Computed values

crystal	space group	system	theory	remark	result
ordered Ca2NCl0.5I0.5	R-3m	(11-20) biaxial strain, ε∥ = +2.4%, ε⊥ = 0	HSE	-	average nearest-neighbour interatomic distance 2.657 angstrom; d_min(Cl–first shell) 3.042 angstrom; largest Cl–ligand distance in the first coordination shell 3.063 angstrom
Ca4MnFeN4	Cm	-	HSE	not the ground state; doubtful	volume 15.7 Å³/atom
hexagonal Co3N	-	-	PBEsol+DMFT	-	largest screened d-shell local moment in the paramagnetic phase 0.517 μ_B; max. d-shell μ_inst 1.554 μ_B; mass enhancement m*/m 2.064
Cd5ZnSSe5	R3	ε_biax = +1% in the (0001) plane	PBEsol+D3	-	computed bandgap energy 0.79 eV
La3Fe2RuCo6	C2/m	-	r²SCAN	-	mass density 7.304 g cm⁻³; average nearest-neighbour interatomic distance 2.512 angstrom; length of lattice vector a 7.145 angstrom; unit-cell edge length b 12.36 angstrom; unit cell dimension c 5.588 angstrom; β (conventional cell) 115.1 degrees
Y2SnGe	Pm	-	GGA-PBEsol	-	volume 24.3 Å³/atom
TaTi3Sb2P2	P3m1	-	MS-B86bl	-	DOS within ~0.2 eV of EF 0.403 states/eV per atom
ordered Hg0.5Mg0.5S0.75Se0.25	Pmm2	fixed Cd2Mg2S3Se cell	r²SCAN	without LO-TO splitting	ω_max(Γ) 367 cm^-1